Calculated properties

HSE06 gives hexagonal In₃AgRh₂Y₃ [P6̄2m] an E_form of -0.78 eV atom⁻¹. TM predicts that Pd2CuAl3 [P4/mmm] (remark: doubtful: it includes the strain energy of another functional's geometry) has an E_form of -0.63 eV atom⁻¹. r2SCAN gives monoclinic MgBa₅ [C2/m] an E_form of 0.02 eV atom⁻¹. mBEEF gives monoclinic PbCdKCsO₄ [P2/m] an E_form of -1.26 eV atom⁻¹. PBEsol gives cubic Ru₆TiHfC [F4̄3m] an E_form of -0.30 eV atom⁻¹. WC gives tetragonal PtCoFe₆ [P4/mmm] (remark: doubtful: it includes the strain energy of another functional's geometry) an E_form of -0.04 eV atom⁻¹. r2SCAN predicts that monoclinic MoW₆ [C2/m] has an E_form of 0.00 eV atom⁻¹. r2SCAN gives Ag5Cu4 [I4/mmm] an E_form of 0.05 eV atom⁻¹. r2SCAN predicts that C54 TiGe₂ [Fddd] has an E_form of -0.40 eV atom⁻¹. LDA predicts that orthorhombic BiScY₃Te₃ [Amm2] has an E_form of -1.30 eV atom⁻¹. r2SCAN predicts that monoclinic WVNbTaTe₈ [Cm] (remark: doubtful: it includes the strain energy of another functional's geometry) has an E_form of -0.35 eV atom⁻¹. PBEsol gives Y4CS3 [I4/mmm] an E_form of -1.75 eV atom⁻¹.